Q: What does r2SCAN give for tetragonal Mn$_{3}$Ni$_{9}$Ga$_{4}$ in P4/mmm?
A: The calculated bandgap is 0.00 eV.